SevenNet-l3i5 (machine-learned potential) predicts that CrIr$_5$ [P$\bar{6}$2m, hexagonal] has a ΔH$_f$ of -0.17 eV atom⁻¹.

r2SCAN meta-GGA predicts that a neutral native Ir interstitial ($\mathrm{Ir_{i}}$) in GeHfIr [Pnma, orthorhombic] (24 atoms/cell) has a DOS within ~0.4 eV of E$_F$ of 0.372 states/eV per atom.

r2SCAN+D3(BJ)-ATM gives a neutral vacant Se site (VSe) (site 5 of 5) in MgSSe$_5$Zn$_5$ [Cm, monoclinic] (vs. pure elements, 36 atoms/cell) a formation energy E$_f$ of 4.04 eV.

r2SCAN meta-GGA gives F substituting for O (FO) (4-fold site) in CaCu$_2$O$_3$ [Pmmn, orthorhombic] (1 of 24 replaced) a DOS within ~0.4 eV of E$_F$ of 0.300 states/eV per atom.

DFT (PBEsol) predicts that Na2InGaS4 [I-4] has a ⟨ε$_∞$⟩ of 4.670, a directionally averaged long-wavelength refractive index of 2.161 and a birefringence (n$_e$ − n$_o$) of 0.014.

vdW-DF-cx predicts that KZn4P3 [R-3m] has a calculated largest spacing between adjacent energy levels near the Fermi level of 0.517 eV and a calculated HOMO-LUMO energy gap ΔE$_{HL}$ of 0.517 eV.

DFT (PBEsol) predicts that a (11$\bar{2}$0) slab of AuInSb [P3m1, trigonal] (8.1 Å thick film) has a DOS within ~0.2 eV of E$_F$ of 0.505 states/eV per atom.

r2SCAN meta-GGA gives CuPt-ordered InP$_{0.5}$As$_{0.5}$ [R3m, rhombohedral] a lattice parameter a of 4.246 Å, a unit-cell parameter c of 20.82 Å, a ρ of 5.142 g/cm3, a mean nearest-neighbor separation of 2.581 Å and a shortest interatomic contact of 2.560 Å.

DFT (PBEsol) predicts that a neutral Hf antisite on the Zr site (HfZr) in CHfTeZr [P6$_3$mc, hexagonal] (vs. pure elements, 32 atoms/cell) has a formation energy E$_f$ of 0.21 eV.

r2SCAN meta-GGA gives CoNi$_2$Zn [R$\bar{3}$m, rhombohedral] a DOS within ~0.2 eV of E$_F$ of 0.980 states/eV per atom, a mean carrier speed at the Fermi energy of 3.316 10⁵ m/s, a spin polarization around the Fermi energy of -66.25 % and a largest local spin magnetic moment μ$_{spin}$ of 1.989 μ_B.

r2SCAN meta-GGA predicts that a neutral vacant Y site (VY) (site 1 of 2) in N$_2$ScY [P$\bar{3}$m1, trigonal] (vs. pure elements, 48 atoms/cell) has a formation energy E$_f$ of 9.31 eV.

DFT-LDA predicts that Al3GaAs4 [P-43m] has a ΔH$_f$ of -0.43 eV atom⁻¹.

PET-OMat-S (machine-learned potential) gives Co$_3$Ni$_8$ [C2/m, monoclinic] a G$_{Hill}$ of 96.50 GPa, a Hill Young's modulus E$_H$ of 248.4 GPa, an isotropic Poisson ratio (VRH) of 0.287, a longitudinal acoustic velocity (polycrystalline average) of 5.976 km s⁻¹, a S-wave velocity of the polycrystalline material of 3.266 km s⁻¹ and a Debye temperature derived from elastic moduli of 490.8 K.

DFT (PBEsol) gives Mo substituting for Ge (MoGe) in Ge$_2$Hf$_3$ [P4/mbm, tetragonal] (1 of 12 replaced) a DOS within ~0.4 eV of E$_F$ of 0.658 states/eV per atom.

DFT (PBEsol) predicts that Ag3Au3Sn4Sb4 [P-1] has a DOS within ~0.4 eV of E$_F$ of 0.413 states/eV per atom.

HSE06 hybrid DFT gives a neutral Al vacancy (next to 8 Al, 1 Mo, 1 Ti and 2 W) in TiWMoAl9 [Fmm2] (36-atom cell, from the pure elements) (remark: doubtful: it includes the strain energy of another functional's geometry) a formation energy E$_f$ of 0.77 eV.